When AuS (gold monosulfide) in C2/m is calculated with PBEsol+D3(BJ) (remark: doubtful: it relaxed to a cell whose proportions differ from the given one's by over 8%), the energy per atom referenced to the P21/c structure is -4.11 meV/atom.